Within r2SCAN ΔSCF on r2SCAN+rVV10 geometries, a surface Ta atom (bonded to 3 N; level with the surface's top heavy atom; one of 12 alike) of bare θ-TaN(0001), ending in Ta (remark: its lab check passed, but had no case like this) is found to have a Ta 4f7/2 chemical shift referenced to the substrate's own Ta 4f7/2 line of -0.92 eV, an initial-state part of BE(Ta 4f7/2) − BE(substrate Ta 4f7/2) of -0.41 eV and a relaxation contribution to the Ta 4f7/2 chemical shift with respect to the substrate peak of -0.51 eV.